Crystal  System  Functional  Remark  Result
amorphous InGaZnO4 of low density (5.53 g/cm³)  Zn atom (bonded to 3 O; to 4 O without the defect; 2.94 Å from the defect) at interstitial H (charge -1; as a hydroxyl; nearest metals Ga at 2.3 Å, Zn at 2.6 Å, In at 2.8 Å, In at 2.8 Å and Zn at 2.9 Å)  DFT-r2SCAN  such values missed their lab check; a learned potential made the glass; it may ionize in a larger cell; metals trap two of the electrons, and in HSE06 such forms are almost never as stable as charge +1; includes a lasting rearrangement of the glass  ⁶⁷Zn quadrupole coupling constant (C_Q) 58.6 MHz; electric field gradient asymmetry parameter 0.18
a-InGaZnO (In:Ga:Zn = 1:3:6)  Zn atom (neighbours O at 1.92, 2.00 and 2.02 Å; H at 1.61 Å; nearest metal Zn at 2.88 Å; 1.61 Å from the defect) at interstitial H (charge -1; as H on metal; nearest metals Zn at 1.6 Å, Zn at 1.6 Å, In at 2.7 Å, Zn at 3.1 Å and Zn at 3.2 Å)  HSE06 on r²SCAN geometries  such values missed their lab check; a learned potential made the glass; usually not the lowest form at this charge; includes a lasting rearrangement of the glass  ⁶⁷Zn quadrupole coupling constant (C_Q) 11.1 MHz; electric field gradient asymmetry parameter 0.88
a-InGaZnO (In:Ga:Zn = 5:1:6)  Zn atom (bonded to 4 O; 3.68 Å from the defect) at an O vacancy (charge 0; the missing O was bonded to 2 In and 1 Ga; nearest metals Ga at 1.5 Å, In at 1.8 Å, Zn at 3.2 Å, In at 3.3 Å and Zn at 3.4 Å)  DFT-r2SCAN  such values missed their lab check; a learned potential made the glass; includes a lasting rearrangement of the glass  ⁶⁷Zn quadrupole coupling constant (C_Q) 12.3 MHz; electric field gradient asymmetry parameter 0.22
amorphous In-Ga-Zn oxide (In:Ga:Zn = 3:1:1)  Zn atom (bonded to 5 O; 3.35 Å from the defect) at an O vacancy (charge 0; the missing O was bonded to 2 In and 1 Zn; nearest metals In at 1.7 Å, Zn at 1.8 Å, In at 1.9 Å, In at 3.3 Å and Zn at 3.3 Å)  HSE06 on r²SCAN geometries  such values missed their lab check; a learned potential made the glass; it may ionize in a larger cell; includes a lasting rearrangement of the glass  ⁶⁷Zn quadrupole coupling constant (C_Q) -13.9 MHz